Simulation summary

Calculations on the short-circuited CoSi₂/o-HfO₂/CoSi₂ heterostructure (polar Pca2_1 phase, Co-terminated electrodes, all layers (001)-oriented) (8 cation planes thick, fluorite-type CoSi2 strained to fit the film, abrupt single-domain model, polarization counted from cubic fluorite, polarized from bottom to top, with one O moved from the film's outermost layer into the electrode at the top interface, one per 52 Å², neutral cell, planes counted from the interface that the polarization points away from) with r²SCAN+rVV10 (remark: not checked against measurements; the electrode is strained by up to 5.6%) yield a defect-induced band shift relative to the Fermi level in cation plane 7 of -0.11 eV and a defect-induced band shift relative to the Fermi level in cation plane 8 of 0.03 eV.